Simulation summary

When Ti2Ge (Pnma) is calculated with DFT (r2SCAN), the field gradient Vzz (Ge) is 6.10 ×10²¹ V/m², the field gradient's asymmetry (Ge) is 0.10, the quadrupole coupling size (Ge) is 28.9 MHz and the highest NQR line (Ge) is 4.82 MHz.